Simulation summary

- PtSeTe [No. 156], (112̄0) slab, slab thickness = 3.9 Å: DFT-r2SCAN (remark: doubtful: it includes the strain energy of another functional's geometry) surface energy per unit area 0.5 J m⁻²
- spinel cadmium selenochromite, neutral Cd_{Cr}, pure-element reservoirs, 28-atom supercell: DFT-PBEsol defect formation enthalpy ΔHf 1.0 eV
- In₂STe₂ [No. 8]: DFT-PBE mean density of states in a window of roughly ±0.2 eV centred on EF 0.078 states/eV per atom
- AsClTa [No. 160], ultrathin sheet, 2L: PBE+D3(BJ) (remark: doubtful) workfunction 4.9 eV